First-principles data

Within r²SCAN+rVV10//rev-vdW-DF2, the reaction Ru(tmm)(CO)3* → Ru(CH2C(CH)CH2)(CO)3* + H* on Ru(10-15) (tmm: trimethylenemethane) (remark: this method puts whole depositions too far uphill) is found to have a reaction energy with each species adsorbed separately of -0.69 eV.
Within r²SCAN+rVV10//rev-vdW-DF2, the dissociation of MoO(acac)* into Mo(acac)* and O* on Mo(110) (acac: acetylacetonate) (remark: this method puts whole depositions too far uphill) is found to have a reaction energy with each species adsorbed separately of 0.31 eV.